## supported Sn_5 cluster on bare β-phase Si3N4(0001), most stable horizontal arrangement
r2SCAN+rVV10 results
remark: the surface is metastable, as it has a lower form
shortest Sn-Sn distance within the cluster: 3.26 Å
shortest distance to a surface N atom: 2.15 Å
net Bader charge on the cluster: 3.42 e
net Hirshfeld spin moment on the cluster: 0.0 μB
adhesion energy against the free cluster frozen in this shape (positive if bound): 16.21 eV

## Sn2 cluster adsorbed on clean TaC(100), most stable horizontal arrangement
r2SCAN+rVV10 results
shortest Sn-Sn distance within the cluster: 3.10 Å
shortest distance to a surface C atom: 2.24 Å
net Bader charge on the cluster: 0.22 e
net Hirshfeld spin moment on the cluster: 0.0 μB
adhesion energy against the free cluster frozen in this shape (positive if bound): 5.23 eV

## Sn3 cluster adsorbed on clean NiAl(110), most stable horizontal arrangement
r2SCAN+rVV10 results
shortest Sn-Sn distance within the cluster: 3.12 Å
shortest distance to a surface Ni atom: 2.56 Å
net Bader charge on the cluster: 0.29 e
net Hirshfeld spin moment on the cluster: 0.0 μB
adhesion energy against the free cluster frozen in this shape (positive if bound): 8.30 eV

## adsorbed tin cluster of 6 atoms on single-layer WS2, lowest in energy among the heaped or upright isomers
r2SCAN+rVV10 results
shortest Sn-Sn distance within the cluster: 2.87 Å
shortest distance to a surface S atom: 3.53 Å
net Bader charge on the cluster: 0.14 e
net Hirshfeld spin moment on the cluster: 0.0 μB
adhesion energy against the free cluster frozen in this shape (positive if bound): 0.65 eV

## Sn_6/1T-HfS2 (monolayer), lowest in energy among the heaped or upright isomers
r2SCAN+rVV10 results
shortest Sn-Sn distance within the cluster: 2.89 Å
shortest distance to a surface S atom: 3.31 Å
net Bader charge on the cluster: 0.22 e
net Hirshfeld spin moment on the cluster: 0.0 μB
adhesion energy against the free cluster frozen in this shape (positive if bound): 0.63 eV